We ran a photodiode's simulation (drift-diffusion, with HSE06's gap and AMSET on r2SCAN's bands) on ZrBi2O4F2 (Aea2) and found that its photodiode bandwidth is 1.13 GHz, its bandwidth-efficiency product is 1.13 GHz, its saturation current density is 216.6 A/cm² and its quantum efficiency at 248 nm is 100 %.

We ran a photodiode's simulation (drift-diffusion, with HSE06's gap and AMSET on r2SCAN's bands) on SnCdSe3 (C2221) (wavelength: 470, thickness: 400, diameter: 20, bias: 0.8, gap: HSE06, bands: semilocal) and found that its photodiode bandwidth is 28.18 GHz, its quantum efficiency at 470 nm is 100 %, its bandwidth-efficiency product is 28.05 GHz and its saturation current density is 4741.2 A/cm².

We ran a photodiode's simulation (drift-diffusion from r2SCAN and HSE06, with an input set by hand) on perovskite BiSrO3 (wavelength: 580, thickness: 600, diameter: 10, bias: 0.5, gap: HSE06, bands: semilocal, shift: -0.07) (remark: with an input set by hand) and found that its photodiode bandwidth is 10.61 GHz, its quantum efficiency at 580 nm is 100 %, its bandwidth-efficiency product is 10.60 GHz and its saturation current density is 2261.8 A/cm².

When InSiSe3 (C2/m) is calculated with a photodiode's simulation (drift-diffusion, with HSE06's gap and AMSET on r2SCAN's bands), the photodiode bandwidth is 23.77 GHz, the bandwidth-efficiency product is 23.45 GHz, the saturation current density is 6138.0 A/cm² and the quantum efficiency at 470 nm is 99 %.

When W2ZrO8 (C2/m) (wavelength: 193, thickness: 1200, diameter: 40, bias: 3, gap: HSE06, bands: semilocal) is calculated with a photodiode's simulation (drift-diffusion, with HSE06's gap and AMSET on r2SCAN's bands), the photodiode bandwidth is 2.81 GHz, the quantum efficiency at 193 nm is 100 %, the bandwidth-efficiency product is 2.81 GHz and the saturation current density is 465.0 A/cm².

We ran a photodiode's simulation (drift-diffusion, with HSE06's gap and carriers and r2SCAN+rVV10's spectrum) on Tl2HgS4 (I-4) (wavelength: 940, thickness: 800, diameter: 10, bias: 2.8, gap: HSE06, bands: hse06) and found that its photodiode bandwidth is 17.35 GHz, its quantum efficiency at 940 nm is 90 %, its bandwidth-efficiency product is 15.66 GHz and its saturation current density is 7600.4 A/cm².

We ran a photodiode's simulation (drift-diffusion, with HSE06's gap and AMSET on r2SCAN's bands) on In2MgS4 (Fd-3m) (wavelength: 355, thickness: 2000, diameter: 50, bias: 3, gap: HSE06, bands: semilocal) and found that its photodiode bandwidth is 1.15 GHz, its quantum efficiency at 355 nm is 85 %, its bandwidth-efficiency product is 0.97 GHz and its saturation current density is 238.9 A/cm².

We ran a photodiode's simulation (drift-diffusion, with HSE06's gap and AMSET on r2SCAN's bands) on cubic perovskite ZrBaO3 (wavelength: 193, thickness: 2000, diameter: 80, bias: 5, gap: HSE06, bands: semilocal) and found that its photodiode bandwidth is 2.13 GHz, its quantum efficiency at 193 nm is 100 %, its bandwidth-efficiency product is 2.13 GHz and its saturation current density is 934.6 A/cm².

When MgBiO3 (R3) (wavelength: 430, thickness: 400, diameter: 20, bias: 0.8, gap: HSE06, bands: semilocal) is calculated with a photodiode's simulation (drift-diffusion, with HSE06's gap and AMSET on r2SCAN's bands), the photodiode bandwidth is 5.37 GHz, the quantum efficiency at 430 nm is 44 %, the bandwidth-efficiency product is 2.36 GHz and the saturation current density is 2688.2 A/cm².

We ran a photodiode's simulation (drift-diffusion, with HSE06's gap and AMSET on r2SCAN's bands) on Ga5P3Se3 (Pc) and found that its photodiode bandwidth is 31.25 GHz, its bandwidth-efficiency product is 27.02 GHz, its saturation current density is 6962.5 A/cm² and its quantum efficiency at 430 nm is 86 %.

We ran a photodiode's simulation (drift-diffusion, with HSE06's gap and AMSET on r2SCAN's bands) on Al2MgTe4 (P-42m) (wavelength: 430, thickness: 400, diameter: 20, bias: 0.8, gap: HSE06, bands: semilocal) and found that its photodiode bandwidth is 27.33 GHz, its quantum efficiency at 430 nm is 88 %, its bandwidth-efficiency product is 23.99 GHz and its saturation current density is 5296.6 A/cm².

When Sn5PbO12 (Cmmm) (wavelength: 355, thickness: 2000, diameter: 50, bias: 3, gap: HSE06, bands: semilocal, shift: 0.6) is calculated with a photodiode's simulation (drift-diffusion from r2SCAN+rVV10 and HSE06, with an input set by hand) (remark: with an input set by hand), the photodiode bandwidth is 1.05 GHz, the quantum efficiency at 355 nm is 10 %, the bandwidth-efficiency product is 0.11 GHz and the saturation current density is 196.8 A/cm².